Computed values

| Compound | Symmetry | System | Functional | Remark | Result |
|---|---|---|---|---|---|
| Li2S | P63/mmc | - | DFT-PBEsol | - | isotropic aggregate V_S 3.873 km s⁻¹; θ_D from elastic constants 515.4 K |
| EuCuTeF | P4/nmm | - | DFT-HSE06 | - | E_f -2.07 eV per atom |
| ordered Hg₀.₅Mg₀.₅Se₀.₅Te₀.₅ | R3m | - | mBJ | - | theoretical band-gap energy 0.82 eV |
| CrSCl | Pmmn | - | HSEsol | - | theoretical band-gap energy 1.93 eV |
| InGa₄Al₂P₇ | R3m | - | DFT-r2SCAN | doubtful | average electron effective mass 0.40 mₑ |
| Fe₂Pd₅Ni₃ | C2/m | - | MVS | - | theoretical band-gap energy 0.00 eV |
| CaAuGa₆ | P4/mmm | - | DFT-HSE06 | - | electronic DOS in a window of about ±0.2 eV centered on the Fermi energy 0.234 states/eV per atom |
| Ca₂AsH | P4/nmm | - | DFT-HSE06 | - | single-crystal elastic constant C33 142.3 GPa; single-crystal elastic constant C44 30.93 GPa; Voigt-Reuss-Hill Poisson ratio ν_VRH 0.201; longitudinal acoustic velocity (polycrystalline average) 5.574 km s⁻¹; isotropic aggregate V_S 3.408 km s⁻¹; θ_D from elastic constants 412.4 K |
| NbCu₃ | Pm-3m | - | DFT-PBEsol | - | lowest zone-center optical phonon frequency (negative if imaginary) 91.19 cm^-1 |
| Li₃YSb₂ | P-3m1 | - | PBEsol+SOC | - | electronic DOS in a window of about ±0.2 eV centered on the Fermi energy 0.079 states/eV per atom |
| MnGaAl₃ | Imma | +1.5% isotropic strain within the (001) plane | DFT-PBEsol | - | theoretical band-gap energy 0.00 eV |
| ZrPtS₄ | I4₁md | - | r²SCAN-L | doubtful: it includes the strain energy of another functional's geometry | E_f -0.80 eV per atom |
| FeCoPtNi₅ | Pmm2 | - | EAM (force field) | - | K_0 184 GPa |
| TiNbCu₄Al₂ | P4/mmm | +2% isotropic strain within the (001) plane | DFT-r2SCAN | - | electronic DOS in a window of about ±0.4 eV centered on the Fermi energy 0.514 states/eV per atom; spin polarisation of the electronic states near the Fermi level 6.46 %; largest local magnetic moment (spin contribution) 0.698 Bohr magnetons; average in-plane stress (tensile positive) 2.648 GPa |
| Yb4SiSe3 | I4/mmm | - | DFT-PBEsol | doubtful | E_f -1.55 eV per atom |
| AgCuAl₂S₄ | I-42m | +1.5% isotropic strain within the (001) plane | SevenNet-l3i5 (machine-learned potential) | - | elastic strain energy 2.190 meV per atom; average in-plane stress (tensile positive) 1.157 GPa |